Compound  Symmetry  System  Theory  Remark  Electron affinity [eV]
ordered WSe1.5Te0.5  -  two-dimensional (2D) nanosheet  PBE  doubtful  3.40
Pd2 Pt2 S3 Se4 Te1  -  two-dimensional (2D) nanosheet  PBE  doubtful  4.13
ordered Al0.25In0.75Se  P1  two-dimensional (2D) nanosheet, 4 layers  r²SCAN+D3(BJ)  doubtful  3.89
HfTiO4  I-4m2  (100) surface, 5.8 Å film  HSE06  -  3.46